anatase TiO2 with 1 Ge for Ti in 16 formula units, stress-free, space group P-4m2 by PBEsol (remark: not checked against measurements) => computed bandgap energy 2.1 eV
the gas-phase reaction CH3NHCH2CH2N(CH3)CH3 → CH3N(CH2)CH3 + CH3NHCH2 by a collision-limit estimate on ωB97M(2)//PBE0-D3(BJ) with Lindemann falloff (remark: not checked against measurements) => upper-limit log10 k (k in s⁻¹) at 300 °C with 100 Pa of N2 as bath gas -7.1
a-SiO2 with a surface OH coverage of 4.1 per nm², reaction O-H* + PH2(tBu) → O-PH(tBu)* + H2 (PH2(tBu) = (tert-butyl)phosphine), at a gas pressure of 10 Pa, in a 1.45 nm² simulation cell by transition-state theory on rev-vdW-DF2//r2SCAN+rVV10 (remark: this method missed its lab check on sticking probabilities; one patch of a glass that a learned potential made; the slab has a lower form; with estimated vibrations) => Arrhenius parameter E_a for the rate constant from the adsorbed state at 250 °C 2.59 eV, log10 of the rate constant from the adsorbed state in s⁻¹ at 250 °C -13.8, log10 of the backward rate constant (s⁻¹) at 250 °C -8.6, log10 γ (γ = reaction probability per collision) at 250 °C -23.8
a Si dangling bond (backed by three O) near the interface of SiO2 on Si0.75Ge0.25(001) strained to Si, 3.6 Å into the amorphous SiO2 from interface 2, total charge 0, reaction: Si• + HCl → Si-Cl + H by HSE06 (remark: one path at one site in one model; the released atom ends up bonded, not free; an end point may not be fully relaxed; not checked against measurements) => forward activation energy 0.41 eV, reverse barrier 1.70 eV, ΔE = E_final − E_initial -1.29 eV
the aqueous conversion of [MoO2(C3H3O4)2(H2O)] (distorted octahedral, singlet, ligand bound by 3 carboxyl O, protonated at carboxyl O ×2) to [MoO2(C3H3O4)2] (octahedral, singlet, ligand bound by 4 carboxyl O, protonated at carboxyl O ×2), balanced by liquid water; ligand, in any protonation state: malonate by PBE0-D3(BJ)/SMD//B3LYP-D4 with no outer waters (remark: not checked against measurements) => standard Gibbs energy change (ΔG°, 25 °C) -7.1 kJ mol⁻¹
aqueous cleavage of the Ge-Cl bond of Ge(OH)3-Cl by H2O2 (keeping its O-O bond), 3 additional explicit H₂O, etchant at 1 mol L⁻¹, associative reaction path by PBE0-D3(BJ)/SMD//B3LYP-D4 (remark: this method missed its lab check; the change with temperature is unreliable) => decadic logarithm of the Eyring–Polanyi rate per bond in s⁻¹ at 80 °C with etchant at 1 mol dm⁻³ 4.4
Pd7Ga3 in C2/m, r2SCAN structure, axes b < c < a by r2SCAN+SOC + Boltzmann transport with a constant relaxation time (remark: the same calculation in r2SCAN missed its lab check on Hall coefficients for a constant mean free path; so anisotropic that a polycrystal's value can lie far from the mean) => orientation-averaged normal Hall coefficient at 295 K (low field, negative for n-type conduction) 0.961 ×10⁻¹⁰ m³/C
hexagonal boron nitride, boron-site hafnium by HSE06 (remark: this method missed its lab check on levels) => full width at half maximum of the emission band at 300 K for hole capture at charge 0 0.74 eV
NbCl5(g) + 13/2 SiH3Cl(g) → NbSi2(s) + 5/4 SiCl4(g) + 13/4 SiH2Cl2(g) + 13/2 H2(g) by RPBE//rev-vdW-DF2 (remark: this method missed its lab check, putting depositions too far uphill) => reaction energy from total electronic energies -1.94 eV, Gibbs free energy change at 200 °C for gaseous reactants and products each at 1 bar -3.53 eV, Gibbs free energy change at 300 °C for gaseous reactants and products each at 1 bar -3.83 eV, Gibbs free energy change at 400 °C for gaseous reactants and products each at 1 bar -4.13 eV
reaction CHCHCHCH* + O* → CHCHCHC* + OH* on the Ru(0001) surface by optB88-vdW//rev-vdW-DF2 (remark: not checked against measurements) => surface reaction energy ΔE, each adsorbate in its own cell 0.36 eV
F-doped amorphous In-Ga-O (one F_O, In:Ga = 1:1), parent site O, CN = 3: Ga (1.83 Å), In (2.11 Å), In (2.16 Å) by HSE06 (relaxed in HSE06) (remark: a learned potential made the glass; not checked against measurements; one site in one model) => reaction energy ΔE for V_O (charge 0) + ½F2 → filled site (charge +1) with E_F at the conduction band minimum (negative if favourable) -4.41 eV, reaction energy ΔE for V_O (charge +2) + ½F2 → filled site (charge +1) with E_F at the conduction band minimum (negative if favourable) -5.28 eV
ZrO2:(Lu,Ta) in the polar Pca2₁ phase, on 12.5% and 12.5% of cation sites respectively, stress-free, one Zr24Lu4Ta4O64 SQS, monodomain, 1 = long axis, 3 = polarization direction with fluorite as the nonpolar reference by r2SCAN (remark: not checked against measurements) => piezoelectric coefficient d33 -2.1 pm/V, piezoelectric coefficient d31 -5.8 pm/V, piezoelectric coefficient d32 -2.5 pm/V, piezoelectric coefficient d15 -4.6 pm/V, piezoelectric coefficient d24 8.8 pm/V, clamped-film piezoelectric coefficient d33,f along c -4.32 pm/V
the gas-phase dissociative ionization e⁻ + NMe2Pr → CH3NCH2CH2CH3 + CH3⁺ + 2 e⁻, parent molecule: N,N-dimethylpropylamine by PBE0-D3(BJ)//ωB97X-D3(BJ) => minimum energy thermochemically required for the reaction at 0 K 13.11 eV
P_Mo defect at a depth of 2.3 Å in Mo/Si-terminated tetragonal MoSi2(110), phosphorus relaxes away from the ideal site by rev-vdW-DF2 (remark: this method missed its lab check on pure metals; metastable, as a structure with a displaced host atom lies lower) => substitution energy of P for Mo (P referenced to gas-phase PH3 minus 3/2 H2, Mo to solid Mo) 3.08 eV, ΔE_seg (this site minus the equivalent site at 4.6 Å depth) -1.07 eV
InGaZnO4 in the amorphous phase, O atom (bonded to 2 In, 1 Ga and 1 Zn; 3.91 Å from the defect) at an O vacancy holding one H (charge -1; as H on metal; the missing O was bonded to 1 In, 1 Ga and 1 Zn; nearest metals In at 1.8 Å, Zn at 1.9 Å, Ga at 2.1 Å, In at 2.7 Å and In at 3.5 Å) by HSE06 on r2SCAN geometries (remark: such values missed their lab check; a learned potential made the glass; it may ionize in a larger cell; metals trap two of the electrons, and in HSE06 such forms are almost never as stable as charge +1) => nuclear quadrupole coupling constant C_Q of ¹⁷O -2.28 MHz
gaseous Ru(Me-amd)(CO)2⁺, singlet, cation of: dicarbonyl(N,N'-dimethylacetamidinato)ruthenium by ωB97X-D3(BJ) (remark: a ground state's spin is unsure) => θ_max(C–Ru–N) 165 deg, angle between two Ru–N bonds 65 deg
WSi2 in I4/mmm, C11b structure, in biaxial tension in (100), equal strains in the plane, free along its normal by r2SCAN (remark: past the first instability in r2SCAN) => strain energy at 10% biaxial strain 346.0 meV/atom, strain energy at 11.4% biaxial strain 426.4 meV/atom, strain energy at 12% biaxial strain 460.5 meV/atom, strain energy at 13% biaxial strain 517.3 meV/atom, strain energy at 14% biaxial strain 569.4 meV/atom
alpha-Al2O3 in R-3c, Si on Al's site next to a vacancy of Al, charge -2 by r2SCAN => Bader charge on a single Al atom at 5.5 Å from the defect centre 2.52 e, Bader charge on a single Al atom at 5.9 Å from the defect centre 2.50 e
the reaction Mo((CH3)3CN)2(N(CH3)2)2(g) + NH3(g) → Mo(s) + 5 CH3NCH2(g) + 2 CH4(g) by optB88-vdW//rev-vdW-DF2 (remark: this method missed its lab check, putting depositions too far uphill) => reaction energy from total electronic energies 5.12 eV, Gibbs free energy change at 200 °C for gaseous reactants and products each at 1 bar 0.85 eV, Gibbs free energy change at 300 °C for gaseous reactants and products each at 1 bar 0.07 eV, Gibbs free energy change at 400 °C for gaseous reactants and products each at 1 bar -0.71 eV
clean NiAl(110) slab, N atom (bonded to 2 C and Hf; one of 2 alike) of intact adsorbed Hf(NMe2)4, θ = 1.08 nm⁻² by PBEsol ΔSCF on r2SCAN+rVV10 geometries (remark: its lab check passed, but had no case like this; the hole is probably overscreened in this small cell) => nitrogen 1s electron binding energy below the Fermi level after calibration against a single experimental peak 398.30 eV
CH2* → CH* + H* on the N-terminated ε-TaN(10-11) surface by harmonic transition-state theory on optB88-vdW//rev-vdW-DF2 (remark: the same calculation in rev-vdW-DF2 missed its lab check on barriers) => log10 k_f(200 °C) in s⁻¹ 9.7, log10 k_f(300 °C) in s⁻¹ 10.3, log10 k_f(400 °C) in s⁻¹ 10.7, 300 °C reverse rate constant per site at unit coverages, log10(k/s⁻¹) 3.3
hexagonal osmium in P6_3/mmc, No. 194, interstitial oxygen diffusion, O at the maximum of the energy profile for [001] diffusion, neighboring 3 Os by r2SCAN => d_min(O-Os) 1.85 angstrom, d(O–nearest ideal Os site) 1.58 angstrom, jump length λ of the oxygen atom 1.13 angstrom
gaseous TaF2Cl2⁻, anion of: dichlorodifluorotantalum by ωB97M-V//ωB97X-D3(BJ) => lowest-energy spin multiplicity 1
amorphous In-Ga-Zn-O (In:Ga:Zn = 2:1:2), Zn atom (bonded to 5 O at 1.87 to 2.28 Å), pristine structure from quench run 1 by HSE06 on r2SCAN geometries (remark: such values missed their lab check; a learned potential made the glass) => zinc-67 quadrupolar coupling C_Q -25.3 MHz
reaction 7/2 [Al(N(CH3)2)3]2(g) + 3 [CuCl]3(g) → Cu9Al4(s) + 3 AlCl3(g) + 21 CH3NCH2(g) + 21/2 H2(g) by RPBE//rev-vdW-DF2 (remark: this method missed its lab check, putting depositions too far uphill) => reaction energy from total electronic energies 16.03 eV, Gibbs free energy change at 200 °C for gaseous reactants and products each at 1 bar -8.56 eV, Gibbs free energy change at 300 °C for gaseous reactants and products each at 1 bar -12.86 eV, Gibbs free energy change at 400 °C for gaseous reactants and products each at 1 bar -17.18 eV
the reaction Ti(NH2)I4* → Ti(NH2)I3* + I* on N/Ti-terminated TiN(100) by harmonic transition-state theory on r2SCAN+rVV10//rev-vdW-DF2 (remark: the same calculation in rev-vdW-DF2 missed its lab check on barriers) => log10 k_f(200 °C) in s⁻¹ 9.4, log10 k_f(300 °C) in s⁻¹ 10.0, log10 k_f(400 °C) in s⁻¹ 10.3, 300 °C reverse rate constant per site at unit coverages, log10(k/s⁻¹) -0.8
a Si dangling bond (backed by two Si and one Ge) near the interface of HfO2/SiO2 on Si0.75Ge0.25(001) strained to Si, 0.4 Å into the Si0.75Ge0.25 from interface 1, the upper (001) face of Si0.75Ge0.25 against SiO2, total charge 0, reaction: Si• + H2 → Si-H + H by HISS (remark: one path at one site in one model; the released atom ends up bonded, not free; the same calculation in HSE06 missed its lab check) => initial-state energy relative to the isolated neutral dangling bond and gas-phase H2 -0.25 eV, E_TS − E(DB⁰) − E(H2, gas) 1.08 eV, reaction energy ΔE_r with non-interacting reactants and non-interacting products 1.00 eV
a single Mn adatom on Cu(100) by r2SCAN+rVV10 => adatom–Cu bond length (shortest) at the most stable site 2.51 angstrom, vertical adatom height in the most favourable adsorption site, referenced to the clean surface's outermost atom 1.78 angstrom, Bader charge at the most stable site 0.53 e, absolute Hirshfeld spin moment of the adatom at its most stable site 4.81 μB
4H-carborundum, silicon-site gallium neighboring a hydrogen interstitial, 4H polytype, charge 0, C1 symmetry, atom: the defect's H, with 1 C and 1 Ga as neighbours by r2SCAN => single-atom spring constant k_max along the stiffest direction with all other atoms clamped 30.4 eV/Å², self-force constant along the middle principal axis with the rest of the lattice frozen 5.88 eV/Å², on-site IFC (softest axis, other atoms fixed) 1.36 eV/Å², H − D isotopic difference in harmonic zero-point vibrational energy (ZPVE) 83 meV
a free-standing (112) film of 6 cation layers cut from anatase (I41/amd) TiO2, with 4 H2O taken up on each face per 29 Å² cell by r2SCAN+rVV10 (remark: not checked against measurements; some molecules are loosely bound and turn easily; sensitive to the arrangement of H; the k-mesh can miss a band edge) => E_vac − E_VBM averaged over both surfaces 7.30 eV, electron affinity averaged over both surfaces 4.52 eV, computed bandgap energy (counting any surface states) 2.8 eV
an isolated pair of neutral Nb atoms, lowest electronic state found, head-on collision, by centre-of-mass energy by scalar-relativistic MP2 (remark: not checked against measurements; far from CCSD(T), as second order isn't enough) => closest-approach distance at 1 eV 1.554 angstrom, closest-approach distance at 3 eV 1.526 angstrom, closest-approach distance at 10 eV 1.450 angstrom, closest-approach distance at 30 eV 1.318 angstrom
aqueous [MoF2(H2O)4]⁺, octahedral, quartet by B3LYP-D4/C-PCM with no outer waters => d(O–H) of the most positively charged hydrogen 0.973 angstrom, ZPVE 268.6 kJ mol⁻¹, co-ordination number of the molybdenum centre 6